Q: What does harmonic transition-state theory on r2SCAN+rVV10//rev-vdW-DF2 give for the decomposition of chemisorbed or physisorbed CH3C(CH2)CH3 to surface-bound CH3C(CH)CH3 and H on Al/Ru-terminated RuAl(110) (remark: the same calculation in rev-vdW-DF2 missed its lab check on barriers; the slab's lower magnetic state isn't used)?
A: The log10 of the rate constant of the forward reaction in s⁻¹ at 200 °C is 10.9, the log10 of the rate constant of the forward reaction in s⁻¹ at 300 °C is 11.3, the log10 of the rate constant of the forward reaction in s⁻¹ at 400 °C is 11.5, the log10 kb (s⁻¹ per site, unit coverages) at 300 °C is 8.3 and the log10 of the reactive uptake coefficient per gas-surface collision at T = 300 °C is 0.0.

Q: What does ωB97M-V//ωB97X-D3(BJ) give for the gas-phase protolysis Ta(CH3)3Cl2 + CH3CH2OH → Ta(CH3CH2O)(CH3)3Cl + HCl (remark: this method missed its lab check on transition metals' reaction enthalpies)?
A: The enthalpy change of the reaction at 298 K is -17.6 kJ/mol, the Gibbs free energy of reaction at 100 °C and 1 bar is -13.1 kJ/mol, the Gibbs free energy of reaction at 200 °C and 1 bar is -11.5 kJ/mol, the Gibbs free energy of reaction at 300 °C and 1 bar is -9.9 kJ/mol and the Gibbs free energy of reaction at 400 °C and 1 bar is -8.3 kJ/mol.

Task: estimate the DFT-r2SCAN result for Pb_Si in zircon (ZrSiO4) (remark: this charge state isn't settled).
Answer: shortest Pb–O separation, defect charge -1 2.05 Å, off-centre displacement of the Pb atom at charge -1 0.61 Å, shortest Pb–O separation, defect charge -2 2.18 Å and off-centre displacement of the Pb atom at charge -2 0.76 Å

Task: estimate the BEEF-vdW on rev-vdW-DF2 geometries result for an ordered monolayer of the sulfonic acid C12H26O3S (R-SO3H → RSO3* + H*, R = dodecyl, H* on a surface anion) on unfunctionalized GaN(10-10) (remark: not checked against measurements; a small difference, which magnifies errors).
Answer: incremental reaction energy per added molecule (2.43 → 3.04 nm⁻², negative if exothermic) -4.8 eV and incremental reaction energy per added molecule (3.04 → 4.06 nm⁻², negative if exothermic) -2.3 eV

Q: What does DFT-HSE06 give for Pt_Hf in HfZrO4 (space group Pc, #7) (polar orthorhombic phase, Hf and Zr in alternate (001) planes, charge -1, spin 1/2, about C1 symmetry, nucleus: O with 1 Pt at 2.07 Å, 2 Zr at 2.18 to 2.27 Å and 1 Hf at 2.26 Å, 2.07 Å from the atom with the most spin)?
A: The ¹⁷O principal hyperfine coupling constant (smallest in magnitude) is -5.69 MHz, the ¹⁷O principal hyperfine coupling constant (middle by magnitude) is -5.92 MHz, the principal component of A(¹⁷O) with the largest absolute value is -12.8 MHz and the core-polarisation term of the isotropic ¹⁷O HFCC is 1.30 MHz.

Task: estimate the r2SCAN+rVV10//rev-vdW-DF2 result for Al(dmap)(CH3) adsorbed on Al-terminated θ-CuAl2(001) precovered with 3.3 dmap per nm² (1.83 nm² cell, dmap: 1-dimethylamino-2-propoxide) (remark: the same calculation in rev-vdW-DF2 missed its lab check on clean surfaces).
Answer: E_f [Al(s)/CH4(g)/H2O(g)/NH3(g)/H2(g) references] 5.30 eV

Q: What does HSE06 ΔSCF on r2SCAN geometries give for an In atom (neighbours O at 2.09, 2.12, 2.18 and 2.21 Å; H at 1.81 Å; nearest metal Ga at 3.20 Å; 1.81 Å from the defect) at an O vacancy holding two H (charge 0; as two H on metals; the missing O was bonded to 2 In and 2 Ga; nearest metals In at 1.9 Å, Ga at 2.1 Å, In at 2.1 Å, Ga at 2.9 Å and Ga at 3.4 Å) in amorphous In-Ga oxide (In:Ga = 2:1) (remark: not checked against measurements; a learned potential made the glass; includes a lasting rearrangement of the glass)?
A: The In 3d chemical shift in binding energy, referenced to the average of all In sites in the defect-free film is 0.00 eV.

Q: What does r2SCAN+rVV10//rev-vdW-DF2 give for the reaction Ni(dmap)2* → Ni(dmap)* + dmap* on Al-terminated NiAl(100) (dmap: 1-dimethylamino-2-propoxide) (remark: this method puts whole depositions too far uphill; a bond is so stretched that an adsorbate may be little more than its pieces)?
A: The reaction energy for separately adsorbed reactants and products is -0.75 eV.

Task: estimate the RPBE on r2SCAN geometries result for V on Mo's site in Mo3Al (space group Pm-3n) (remark: not checked against measurements).
Answer: defect formation energy of dissolved V, chemical potentials fixed by bulk V and bulk Mo -0.15 eV

Task: estimate the r2SCAN on HSE06 geometries result for the (Ca_Al–Hf_Al) defect complex in wurtzite AlN (charge -1, spin 1/2, about C1 symmetry, nucleus: Hf with 5 N at 2.01 to 2.89 Å, part of the defect and with the most spin).
Answer: net unpaired spin inside the atomic Voronoi polyhedron 0.300 electrons

Q: What does LAK on r2SCAN geometries give for α-Ga2O3 (R-3c) doped with Ta on 1.56% of the Ga sites (6.5×10²⁰ cm⁻³) (periodic array of neutral dopants, at the undoped r2SCAN lattice, site symmetry 1, no spin-orbit coupling) (remark: not checked against measurements; another form is close in energy, and other methods may prefer it)?
A: The EF − EC is 0.852 eV.

Q: What does LAK with a full core hole on r2SCAN geometries give for an O atom (neighbours Ga at 1.87 Å (which has 4 O), Zn at 2.01 Å (4 O), Zn at 2.06 Å (4 O), In at 2.15 Å (5 O)) in amorphous In-Ga-Zn oxide (In:Ga:Zn = 1:3:6) (defect-free, quenched sample 8, 1 eV broadening, energy scale calibrated to ZnO's measured peak) (remark: not checked against measurements; a learned potential made the glass)?
A: The maximum cross-section σ_max of the 1st of 4 O K-edge absorption peaks is 1.26 Mb, the O K-edge XANES peak height (absolute cross section, 2nd of 4 peaks) is 0.66 Mb, the O K-edge absorption cross section at the 3rd of 4 peaks is 0.44 Mb and the photoabsorption cross-section σ at O K-edge peak 4 of 4 is 0.43 Mb.

Q: What does harmonic transition-state theory on optB88-vdW//rev-vdW-DF2 give for breakdown of Rh(PF3)2 already adsorbed on rhodium (100) into Rh(PF3)* and PF3* (remark: the same calculation in rev-vdW-DF2 missed its lab check on barriers; a ligand is bound by another atom than usual; an earlier saddle may be higher)?
A: The log10 of the rate constant of the forward reaction in s⁻¹ at 200 °C is 11.8, the log10 of the rate constant of the forward reaction in s⁻¹ at 300 °C is 11.9, the log10 of the rate constant of the forward reaction in s⁻¹ at 400 °C is 12.0 and the log10 kb (s⁻¹ per site, unit coverages) at 300 °C is 10.5.

Task: estimate the r2SCAN+rVV10 on rev-vdW-DF2 geometries result for an ordered monolayer of the carboxylic acid C5H10O2 (R-COOH → RCOO* + ½ H2, R = butyl) on unmodified rhenium (0001) (5.08 molecules per nm², 1 per cell) (remark: not checked against measurements).
Answer: monolayer formation energy per molecule from the uncoated substrate and the vapor (negative values favorable) -1.88 eV and bare-substrate work function 5.16 eV

Task: estimate the DD-PBE0 on r2SCAN geometries result for amorphous Zn2SiO4 with one added La atom (charge +3, Fermi level at mid-gap, mean over cells' lowest sites) (remark: not checked against measurements; a learned potential made the glass).
Answer: solution energy relative to a free La atom -11.73 eV

Q: What does PBEsol on HSE06 geometries give for Mn_Ge in tetragonal GeO2 (charge 0, spin 3/2, about D2h symmetry, nucleus: Ge with 6 O at 1.87 to 1.91 Å, 2.87 Å from the atom with the most spin, mean of 2 alike) (remark: the isotropic part lacks core polarization)?
A: The ⁷³Ge Fermi contact hyperfine interaction is -7.22 MHz and the b(⁷³Ge) (hyperfine tensor with A∥ = a + 2b) is -0.27 MHz.